r2SCAN on r2SCAN+rVV10 geometries gives a surface Mo atom (bonded to 10 Mo, and to 2 C of the adsorbate; 0.1 Å above the adsorbate-free surface's top heavy atom; one of 2 alike) beside intact adsorbed benzene on clean (110) surface of molybdenum (surface coverage 0.89 nm⁻²) a net Bader charge of the molybdenum atom in the ground state of 0.28 e and a Mo Bader charge (core-hole state, incl. hole charge) of -0.18 e.